Formula, System, Theory, Remark, Isotropic component of the aluminum-27 hyperfine interaction [MHz], ²⁷Al anisotropic hyperfine constant b (A∥ = a + 2b) [MHz]
AlN (aluminum nitride), "Y–Mg defect pair (Y_Al–Mg_Al), charge 0, spin 1/2, about Cs symmetry, nucleus: Al with 4 N at 1.87 to 1.90 Å, 4.52 Å from the atom with the most spin, mean of 2 alike", DFT-HSE06, the isotropic part lacks core polarization, 1.20, 1.33
sapphire (aluminum oxide), "Ga–Cl defect pair (Ga_Al–Cl_O), charge +2, spin 1/2, about C1 symmetry, nucleus: Al with 6 O at 1.83 to 1.98 Å, 1.94 Å from the atom with the most spin", PBEsol on HSE06 geometries, the isotropic part lacks core polarization, -10.8, 0.63